Computed values

Q: What does r2SCAN+D4 give for monoclinic NO₃Br [P2₁, No. 4]?
A: The magnetic moment per atom is 0.00 Bohr magnetons per atom.

Task: estimate the HSE06 result for orthorhombic WOI₃ [Immm, No. 71].
Answer: theoretical smallest direct gap 0.93 eV

Task: estimate the G₀W₀@r2SCAN (with r2SCAN's spin-orbit coupling added) result for TeO2 [P212121].
Answer: theoretical minimum direct band gap (G0W0+SOC) 4.73 eV and theoretical difference between the direct and fundamental band gaps (G0W0+SOC) 0.13 eV

Task: estimate the r2SCAN+rVV10 result for tetragonal LiHg₂In₂ [I4/mmm, No. 139].
Answer: mean atomic volume 22.0 Å³ per atom